Simulation summary

Crystal	Symmetry	Functional	Remark	Result
Ba3MgZn5Sb6	P31m	HSE06	doubtful: it includes the strain energy of another functional's geometry	formation energy referenced to the P-3m1 phases of BaZn₂Sb₂ and BaMg₂Sb₂ 3.037 meV/atom
Ca2CuGa3Al4	P-4m2	r²SCAN	-	density of states N(E) averaged over approximately E_F ± 0.4 eV 0.248 states/eV per atom